amorphous InGaZnO₄, O atom (bonded to 2 Ga and 1 Zn; 3.70 Å from the defect) at interstitial H (charge +1; as a hydroxyl; nearest metals In at 2.4 Å, Zn at 2.5 Å, Zn at 2.6 Å, In at 2.6 Å and Ga at 2.7 Å); HSE06 on r²SCAN geometries (remark: such values missed their lab check; a learned potential made the glass); ¹⁷O NMR quadrupolar coupling parameter C_Q: 4.30 MHz
SiO₂ (amorphous, surface OH: 4.1 nm⁻²), band of the O-H stretch of hydrogen-bonded OH bonded to Si (one mode per cell) at the reacting site before the step O-H* + (O)2HfCl2* → (O)3HfCl* + HCl (earlier: HfCl4 binds at O-H and loses Cl as HCl, then the grafted group loses Cl as HCl to another O-H), 1.5 nm² cell; rev-vdW-DF2 (remark: such values missed their lab check in r2SCAN+rVV10; one small patch, and a learned potential made the glass); harmonic frequency: 3472 cm-1
clean (111) surface of iridium, surface Ir atom (bonded to 9 Ir, and to I of the adsorbate; 0.1 Å above the adsorbate-free surface's top heavy atom; one of 2 alike) beside intact adsorbed SiH2I2, coverage 0.98 per nm²; PBEsol ΔSCF on r²SCAN+rVV10 geometries (remark: its lab check passed, but had no case like this; at best metastable, as a reacted form is lower); binding energy of the Ir 4f7/2 photoemission line (zero at the Fermi level, calibrated using one measured line): 60.52 eV; Ir 4f7/2 binding energy shift relative to the substrate peak: -0.29 eV
gas-phase electron-impact dissociative ionization AgI + e⁻ → I⁺ + Ag + 2e⁻; CCSD(T)//ωB97X-D3(BJ) (remark: not checked against measurements; includes a large, rough spin-orbit shift); thermochemical reaction threshold ΔE(0 K): 12.61 eV
the gas-phase ion-pair formation e⁻ + LaCl2(SMe) → LaCl(SMe)⁺ + Cl⁻ + e⁻; ωB97M-V//ωB97X-D3(BJ) (remark: not checked against measurements); thermochemical reaction threshold ΔE(0 K): 7.35 eV
amorphous 1:3:6 indium-gallium-zinc oxide, In atom (bonded to 5 O; 2.79 Å from the defect) at interstitial H (charge +1; as a hydroxyl; nearest metals Zn at 2.5 Å, In at 2.5 Å, Zn at 2.8 Å, In at 2.8 Å and Zn at 2.8 Å); HSE06 on r²SCAN geometries (remark: such values missed their lab check, which had only other elements; a learned potential made the glass); indium-115 quadrupolar coupling C_Q: 141 MHz
amorphous In-Ga-Zn oxide (In:Ga:Zn = 4:2:3), O atom (neighbours Ga at 2.03 Å (which has 5 O), In at 2.07 Å (5 O), In at 2.16 Å (5 O)), defect-free, quenched sample 2, 1 eV broadening, energy scale calibrated to ZnO's measured peak; r²SCAN with a full core hole (remark: not checked against measurements; a learned potential made the glass); maximum cross-section σ_max of the 1st of 5 O K-edge absorption peaks: 0.71 Mb; oxygen K-edge photoabsorption cross section at peak 2 of 5: 0.76 Mb; photoabsorption cross-section σ at the 3rd of 5 O K-edge peaks: 0.68 Mb; σ_abs at the 4th of 5 O K-edge maxima: 0.67 Mb; σ_abs at the 5th of 5 O K-edge maxima: 0.64 Mb
free pair of neutral potassium and iridium atoms, lowest electronic state found; scalar-relativistic r²SCAN; energy spacing of the two most stable electronic configurations identified at an interatomic distance of 0.4 Å: 0.99 eV; energy spacing of the two most stable electronic configurations identified at an interatomic distance of 1.8 Å: 0.33 eV; energy spacing of the two most stable electronic configurations identified at an interatomic distance of 2 Å: 0.71 eV; energy spacing of the two most stable electronic configurations identified at an interatomic distance of 2.2 Å: 0.64 eV
CH₃C(CH₂)(CH₃)N* on Mo(321); rev-vdW-DF2; shortest C–Mo bond length between adsorbate and surface: 2.26 angstrom; shortest H–Mo bond length between adsorbate and surface: 2.07 angstrom; shortest N–Mo bond length between adsorbate and surface: 2.09 angstrom; r(C–H) within the adsorbate: 1.14 angstrom; longest carbon-carbon bond length in the adsorbate: 1.56 angstrom; r(C–N) within the adsorbate: 1.50 angstrom
clean (111) surface of copper, C atom (bonded to 2 H and O, and to Cu of the surface) of intact adsorbed HCHO, coverage 1.14 per nm²; r²SCAN ΔSCF on r²SCAN+rVV10 geometries; binding energy of the C 1s photoemission line (zero at the Fermi level, calibrated using one measured line): 284.23 eV
dissociative electron attachment to gas-phase SiH(OH)₃ forming OH⁻ and SiH(OH)₂; ωB97M-V//ωB97X-D3(BJ) (remark: not checked against measurements); thermochemical reaction threshold ΔE(0 K): 4.11 eV
gaseous ClF2⁻, singlet, anion of: chlorine difluoride; ωB97X-D3(BJ); vibrational zero-point energy: 0.093 eV
otherwise hydrogen-covered (0001) face of 4H-SiC with bilayer steps, reaction SiCl3CH3(g) → SiCl2CH3* + Cl* (dissociative adsorption; SiCl2CH3 goes to the C atom and Cl to the Si atom) at an atom of a step's edge and the lower terrace's nearest (bare C and bare Si), 2.62 nm² cell; transition-state theory on r²SCAN+rVV10 (remark: this method missed its lab check on barriers); decadic logarithm of the rate per available site in 1/s, from the gas phase over the barrier, at 1 Torr and 1100 °C: 1.4; decadic logarithm of the rate per available site in 1/s, from the gas phase over the barrier, at 1 Torr and 1350 °C: 1.3; decadic logarithm of the rate per available site in 1/s, from the gas phase over the barrier, at 1 Torr and 1600 °C: 1.3; log₁₀ of the first-order rate constant for reaction from the adsorbed state, in s⁻¹, at 1100 °C: 11.4; log₁₀ of the first-order rate constant for reaction from the adsorbed state, in s⁻¹, at 1350 °C: 11.5
yttrium aluminum garnet (Y₃Al₅O₁₂), Na(Y); r²SCAN with HSE06 band edges + a polaron self-interaction correction (remark: such peaks were too low in GaN); luminescence peak if a centre of charge -1 captures an electron radiatively: 2.90 eV
Al(C2H5)2Cp adsorbed on Al-terminated Al3Ti(110); r²SCAN+rVV10//rev-vdW-DF2 (remark: the same calculation in rev-vdW-DF2 missed its lab check on binding energies); adsorption free energy in the harmonic approximation at 200 °C and 10 Pa: 0.32 eV; adsorption free energy in the harmonic approximation at 300 °C and 10 Pa: 0.61 eV; adsorption free energy in the harmonic approximation at 400 °C and 10 Pa: 0.90 eV
a-Al₂O₃ functionalized with OH at 7.2 groups/nm², surface Al atom (bonded to 5 O, and to F of the adsorbate; 1.9 Å below the adsorbate-free surface's top heavy atom) beside intact adsorbed TiF4, coverage 0.90 per nm²; r²SCAN+rVV10 (remark: one small patch, and a learned potential made the glass; the surface is metastable, as it has a lower form; partly dissociated, with a bond stretched by over 18%; a bond of the surface opens); minimum Al–O bond length: 1.85 angstrom; d_max(Al–O): 2.12 angstrom; substrate–adsorbate bond distance d(Al–F): 1.79 angstrom
the gas-phase dissociative ionization e⁻ + (SiMe2O)3 → C6H17O3Si3⁺ (SMILES [CH2][Si]1(C)O[Si](C)(C)O[Si](C)(C)O1) (rearranged) + H + 2 e⁻, parent molecule: hexamethylcyclotrisiloxane; r²SCAN-D4//ωB97X-D3(BJ) (remark: not checked against measurements); thermochemical reaction threshold ΔE(0 K): 10.39 eV
one Ru atom on free-standing monolayer 1H-TaS2 with one S vacancy in the upper face; r²SCAN+rVV10 on rev-vdW-DF2 geometries (remark: not checked against measurements; noisy, as this method makes the sheet falsely magnetic); penetration barrier through the sheet from the most stable site: 2.19 eV
reaction cyclo[CCHCHCHCH]* → cyclo[CCCHCHCH]* + H* on Ni/Si-terminated NiSi(111) precovered with 13.0 Si per nm², 1.16 nm² cell; harmonic transition-state theory on rev-vdW-DF2 (remark: this method missed its lab check on clean surfaces' barriers); log10(kf/s⁻¹) at 200 °C: 2.8; log10(kf/s⁻¹) at 300 °C: 4.6; log10(kf/s⁻¹) at 400 °C: 5.9; log10 kb (s⁻¹ per site, unit coverages) at 300 °C: -0.3
rearranged form of amorphous Si3N4 with F and NH, after replacing 1.7 N per nm² by 3 F each, 1.16 nm² cell; r²SCAN+rVV10 (remark: a rebuilt layer, which a real surface needn't reach; from a provisional projection; one patch of a glass that a learned potential made); average ICOHP of uncleaved silicon–nitrogen back bonds before the surface is modified (raised surface Si with 2 added F attached): -8.49 eV; mean ICOHP of unbroken Si–N backbonds after surface modification (lifted surface Si bound to 2 added F): -7.75 eV
gas-phase reaction TaCl4(OAc) → TaCl4 + OAc; a collision-limit estimate on ωB97M-V//PBE0-D3(BJ) (remark: not checked against measurements); upper limit of log10 k∞ (k∞ in s⁻¹) at 200 °C: -25.5; upper limit of log10 k∞ (k∞ in s⁻¹) at 300 °C: -17.6; upper limit of log10 k∞ (k∞ in s⁻¹) at 400 °C: -12.0
F on O's site in amorphous In2O3; HSE06 (relaxed in HSE06) (remark: a learned potential made the glass; not checked against measurements; some sites trap no further electrons; some of its traps are shallow in r2SCAN, and may ionise in a larger cell); standard deviation of the (+1/-1) charge transition level over sites: 0.43 eV
gas-phase reaction SiH2Me2 + H2O → SiH2Me(OH) + CH4; transition-state theory on CCSD(T)//PBE0-D3(BJ) (remark: not checked against measurements; the barrier from the reactants' complex may be much higher); decadic logarithm of the rate per molecule (s⁻¹) at T = 200 °C with 100 Pa of the co-reactant: -19.0; decadic logarithm of the rate per molecule (s⁻¹) at T = 300 °C with 100 Pa of the co-reactant: -15.2; decadic logarithm of the rate per molecule (s⁻¹) at T = 400 °C with 100 Pa of the co-reactant: -12.5
rutile SnO₂, Hᵢ; DD-RSH-CAM + a hydrogenic model with r²SCAN's band mass (remark: the host's gap may be too wide; this method missed its lab check); charge-state transition level (0/+) referenced to the VBM: 4.12 eV; charge-state transition level (0/+) under the CBM: 0.03 eV
single Na atom on free-standing graphene with a C monovacancy whose 3 edge atoms are substituted by N; RPBE on r²SCAN+rVV10 geometries (remark: the same calculation in r2SCAN+rVV10 missed its lab check); binding energy at the most stable site, relative to the free atom (positive = bound): 2.78 eV; saddle-point energy for passing through, measured from the free-atom limit: 1.63 eV; energy of the lowest-energy site referenced to the adatom on the pristine sheet: -2.34 eV; energy at the top of the pass-through path measured from the adatom state on the pristine monolayer: 2.07 eV
amorphous 3:2:1 indium-gallium-zinc oxide, O atom (bonded to 1 In, 1 Ga and 1 Zn at 1.86 to 2.16 Å), defect-free, quenched sample 1; HSE06 on r²SCAN geometries (remark: such values missed their lab check; a learned potential made the glass; the sign means little, as η is near 1); ¹⁷O NMR quadrupolar coupling parameter C_Q: 3.56 MHz
the aqueous cleavage of the B-O bond of B(OH)2-OSi(OH)3 (a cluster model of borosilicate glass) by H2PO4⁻, 3 further explicit waters, etchant at 1 mol/L, associative path; LC-ωPBE-D3(BJ)/SMD//B3LYP-D4 (remark: this method missed its lab check); Gibbs energy of activation at 25 °C taken as the largest increase from the reactants or any preceding minimum: 37.5 kJ mol⁻¹; decadic logarithm of the Eyring–Polanyi rate per bond in s⁻¹ at 25 °C with etchant at 1 mol dm⁻³: 6.2
reaction of the adsorbed tetramethylethylenediamine complex Ni(tmeda)Cl₂ with adsorbed Al(C₂H₅)₂ to yield the adsorbates Ni(tmeda)Cl and Al(C₂H₅)₂Cl on NiAl(110) terminated by aluminum and nickel, tmeda: tetramethylethylenediamine; rev-vdW-DF2 (remark: this method puts whole depositions too far uphill); energy of reaction with all species adsorbed separately: -1.14 eV
the reaction AlF3* → AlF2* + F* on Al-terminated Al3Ta(110); r²SCAN+rVV10//rev-vdW-DF2 (remark: this method puts whole depositions too far uphill); energy of reaction with all species adsorbed separately: 0.92 eV
clean (110) surface of tungsten, surface W atom (bonded to H and 10 W; level with the adsorbate-free surface's top heavy atom; one of 3 alike) beside reacted HF (split into F (on W) and H (on W)), coverage 0.88 per nm²; PBEsol ΔSCF on r²SCAN+rVV10 geometries (remark: its lab check passed, but had no case like this; other products may be lower); binding energy of the W 4f7/2 photoemission line (zero at the Fermi level, calibrated using one measured line): 31.22 eV; W 4f7/2 binding energy shift relative to the substrate peak: -0.17 eV
TiSi (001) surface [Pnma, no. 62], outer planes as cut: Si/Ti/Ti/Si at depths of 0.0/0.1/1.4/1.5 Å, axes: 6.5 × 3.6 × 5.0 Å; rev-vdW-DF2 (remark: not checked against measurements); work function Φ: 4.3 eV
[Ru(C₂O₄)(H₂O)₄]⁺/⁰ couple in water, ligand, in any protonation state: oxalate; ωB97M-V/SMD//B3LYP-D4 with no outer waters and a literature proton hydration energy (remark: this method missed its lab check; the method's mean absolute error on like measurements is 0.49 V); standard reduction potential E° versus the standard hydrogen electrode: 0.47 V